Calculated properties

compound  space group  functional  result
rhombohedral ZrGe3Si2N8  R-3m  DFT-PBEsol  elastic stiffness constant C33 417.9 GPa; elastic stiffness constant C44 141.2 GPa; Hill-averaged Poisson ratio 0.233; longitudinal sound speed in the polycrystalline material 8.802 km s⁻¹; vt (polycrystal) 5.193 km s⁻¹; Debye temperature from elastic constants 793.5 K
rhombohedral ZrNb2C2  R-3m  DFT-PBEsol  elastic stiffness constant C33 441.5 GPa; elastic stiffness constant C44 109.5 GPa; directionally averaged bare plasma frequency 3.277 eV; in-plane Drude plasma frequency 3.420 eV; ωp ∥ c 2.970 eV; ⟨ρλ⟩ (orientational average) 23.41 10⁻¹⁶ Ω m²
rhombohedral Zr2VRe  R-3m  DFT-r2SCAN  elastic stiffness constant C33 239.5 GPa; elastic stiffness constant C44 74.50 GPa; highest Γ-point phonon frequency of the simulation cell 223.7 cm⁻¹; largest on-site spin moment 2.551 Bohr magnetons; Hill-averaged Poisson ratio 0.307; longitudinal sound speed in the polycrystalline material 5.106 km s⁻¹
rhombohedral AlB3N3P  R3m  DFT-HSE06  elastic stiffness constant C33 647.8 GPa; elastic stiffness constant C44 103.7 GPa; Hill-averaged Poisson ratio 0.255; longitudinal sound speed in the polycrystalline material 11.42 km s⁻¹; vt (polycrystal) 6.548 km s⁻¹; Debye temperature from elastic constants 1063 K
tetragonal KAuTe2  P4/mbm  DFT-PBEsol  elastic stiffness constant C33 78.36 GPa; elastic stiffness constant C44 6.99 GPa; Hill-averaged Poisson ratio 0.295; longitudinal sound speed in the polycrystalline material 2.257 km s⁻¹; vt (polycrystal) 1.218 km s⁻¹; Debye temperature from elastic constants 126.7 K
hexagonal Ti2VC2Si  P63mc  DFT-PBEsol  elastic stiffness constant C33 378.1 GPa; elastic stiffness constant C44 177.9 GPa; Hill-averaged Poisson ratio 0.234; longitudinal sound speed in the polycrystalline material 8.966 km s⁻¹; vt (polycrystal) 5.283 km s⁻¹; Debye temperature from elastic constants 779.5 K
rhombohedral Mg2LuNbO6  R3  DFT-PBEsol  elastic stiffness constant C33 233.4 GPa; elastic stiffness constant C44 78.52 GPa; Hill-averaged Poisson ratio 0.279; longitudinal sound speed in the polycrystalline material 6.519 km s⁻¹; vt (polycrystal) 3.607 km s⁻¹; Debye temperature from elastic constants 531.9 K
CuTl3Sb2Te2  P-4m2  DFT-PBEsol  elastic stiffness constant C33 51.78 GPa; elastic stiffness constant C44 20.49 GPa; Hill-averaged Poisson ratio 0.336; longitudinal sound speed in the polycrystalline material 2.883 km s⁻¹; vt (polycrystal) 1.434 km s⁻¹; Debye temperature from elastic constants 148.4 K